| formula | system | theory | remark | projected weight of the lowest-energy conduction band state on layer 1 from the bottom [%] | projected weight of the lowest-energy conduction band state on layer 2 from the bottom [%] | projected weight of the lowest-energy conduction band state on layer 3 from the bottom [%] | projected weight of the lowest-energy conduction band state on layer 4 from the bottom [%] |
|---|---|---|---|---|---|---|---|
| 4-layer stack of BN in Ab Ca Ab Bc stacking | site letters run upward through the stack, cations lowercase and anions uppercase | r2SCAN+rVV10 | not checked against measurements | 6 | 21 | 40 | 33 |
| 4-layer stack of GaSe in AbbA BccB CaaC AbbA stacking | site letters run upward through the stack, cations lowercase and anions uppercase | rev-vdW-DF2 with spin-orbit coupling | not checked against measurements | 24 | 30 | 27 | 19 |
| a 4-layer stack of MoSe2 in AbA BcB CbC BaB stacking | sites lettered from the bottom, anions in capitals | rev-vdW-DF2 with spin-orbit coupling | not checked against measurements | 22 | 40 | 30 | 8 |
| 4-layer stack of H-MoTe2 in AbA BcB CaC AbA stacking | site letters run upward through the stack, cations lowercase and anions uppercase | r2SCAN+rVV10 | not checked against measurements | 32 | 42 | 21 | 5 |
| 4-layer WSe2 nanosheet with AbA–BcB–AbA–BcB interlayer registry | site letters run upward through the stack, cations lowercase and anions uppercase | HSE06 on r2SCAN+rVV10 geometries | not checked against measurements | 15 | 31 | 40 | 14 |
| 4 ML WS2 film with layer sequence (AbA)(CaC)(BcB)(CbC) | site letters run upward through the stack, cations lowercase and anions uppercase | HSE06 on r2SCAN+rVV10 geometries | not checked against measurements | 0.00 | 0.00 | 100 | 0.00 |